Computed values

| formula | symmetry | case | method | remark | result | measured |
|---|---|---|---|---|---|---|
| Sn$_3$S$_5$Se | P3m1 | - | SevenNet-l3i5+D3(BJ) (machine-learned potential) | - | bulk modulus B$_0$ 35 GPa | - |
| Zr$_4$CN | Cmmm | (010) facet, 11.5 Å film | DFT-PBEsol | - | surface energy σ 2.10 J m⁻² | - |
| WC-type TaN | - | - | DFT-r2SCAN | - | formation energy per atom -1.33 eV per atom | TaN (phase not stated): formation enthalpy = -1.26 eV/atom (298 K) |
| AgCd | P$\bar{6}$m2 | (11$\bar{2}$0) facet, 7.5 Å film | DFT-PBEsol | - | electron work function 4.19 eV | - |
| WMoS$_3$Se | Cm | - | DFT (LDA) | doubtful | electron band mass 0.65 mₑ | - |
| zinc-blende TaC | - | (110) facet, 10.1 Å film | DFT-r2SCAN | - | calculated energy band gap 0.00 eV | - |
| W$_3$Ge$_2$Si$_4$ | C2/m | (010) facet, 9.1 Å film | DFT (LDA) | - | surface energy σ 2.39 J m⁻² | - |
| TiO$_2$(B) | - | (001) facet, 18.8 Å film | DFT (LDA) | doubtful: it includes the strain energy of another functional's geometry | surface energy σ 0.87 J m⁻² | TiO2 (rutile, P42/mnm): mean surface energy = 2.2 J/m² (anhydrous surface) |